DFT results

With transition-state theory on HSE06-D3(BJ)//r2SCAN+rVV10 with a ωB97M-V cluster correction, we obtain for the reaction Ge2H6(g) → Ge2H5* + H* (dissociative adsorption) at two bonded surface atoms (bare Si and bare Si) on Si(110) surface with all other surface sites capped by H (1.25 nm² cell) (remark: r2SCAN+rVV10 missed its lab check on barriers) a log10 of the rate of crossing the barrier in s⁻¹ (from the gas at 1 Torr, per free site, 400 °C) of 1.0, a log10 of the rate of crossing the barrier in s⁻¹ (from the gas at 1 Torr, per free site, 600 °C) of 1.2, a log10 of the rate of crossing the barrier in s⁻¹ (from the gas at 1 Torr, per free site, 800 °C) of 1.4, a log10 of the rate of crossing the barrier in s⁻¹ (from the gas at 1 Torr, per free site, 1000 °C) of 1.5, a log10 of the rate constant of crossing the barrier in s⁻¹ (from the adsorbed state, 400 °C) of 8.2 and a log10 of the rate constant of crossing the barrier in s⁻¹ (from the adsorbed state, 600 °C) of 9.2.
With transition-state theory on RPBE//r2SCAN+rVV10, we obtain for the reaction O-Sn(NMe2)3* + NH2 → O-Sn(NMe2)2(NMeCH2)* + NH3 (hydrogen abstraction by a radical; following O-H* + Sn(NMe2)4 → O-Sn(NMe2)3* + HNMe2; the grafted Sn is bonded to one O of the surface) on α-cristobalite SiO2(101) surface with a single-silanol density of 4.9 nm⁻² (1.63 nm² cell) (remark: not checked against measurements; a lower path may exist; depends on whether the radical takes a hydrogen bond) a log10 of the rate of crossing the barrier in s⁻¹ (from the gas at 1 Torr, per free site, 100 °C) of 4.0, a log10 of the rate of crossing the barrier in s⁻¹ (from the gas at 1 Torr, per free site, 200 °C) of 3.8, a log10 of the rate of crossing the barrier in s⁻¹ (from the gas at 1 Torr, per free site, 300 °C) of 3.7 and a log10 of the rate of crossing the barrier in s⁻¹ (from the gas at 1 Torr, per free site, 400 °C) of 3.7.